Calculated properties

crystal & symmetry & functional & remark & magnetic moment [μ_B/atom] \\
\hline
cubic perovskite PaRbO3 & - & r2SCAN meta-GGA & - & 0.00 \\
sapphire (Al2O3) & - & PBE0 & - & 0.00 \\
tetragonal SnSrF6 & P42/m & rev-vdW-DF2 & - & 0.00 \\
rhombohedral Bi2TeS2 & R-3m & HSE06+D3 & - & 0.00 \\
hexagonal Ga3Zr6Sc2C4Cl & P-6m2 & r2SCAN meta-GGA & - & 0.00 \\
monoclinic TaHf2O5N & P21/c & HSE06 hybrid DFT & - & 0.00 \\
trigonal Al2Ni3Se6 & P-3m1 & r2SCAN+rVV10 & the magnetic order is undecided & 0.18 \\
In2TeSe & R3m & HSE06 hybrid DFT & - & 0.00 \\